| formula | system | theory | density of states N(E) averaged over approximately E_F ± 0.2 eV [states/eV per atom] |
|---|---|---|---|
| WHfTe2Se2 | two-dimensional crystal | PBEsol | 0.562 |